[r²SCAN ΔSCF on r²SCAN+rVV10 geometries] OH-terminated amorphous HfO2 (6.7 OH nm⁻²), Hf atom (bonded to 4 Cl, and to 2 O of the surface) of intact adsorbed HfCl4, areal coverage of 0.84 per square nanometer (remark: not checked against measurements; one small patch, and a learned potential made the glass; less sure for a transition metal in a compound): Hf 4f7/2 chemical shift referenced to the hafnium atom bonded to 4 Cl in the free HfCl4 molecule = -2.50 eV, initial-state part of BE(Hf 4f7/2) − BE(4f7/2 of Hf bonded to 4 Cl in HfCl4 gas) = -1.44 eV, final-state component ΔE_final of the Hf 4f7/2 shift from Hf bonded to 4 Cl in HfCl4 gas = -1.06 eV